Simulation summary

Formula; Space group; Functional; Remark; Result
SmNiBC; No. 129; r²SCAN; 4f moments left out; net moment 0.00 μB/atom
Ba2HfSiO6; Fm-3m; r²SCAN; -; calculated least direct gap 4.67 eV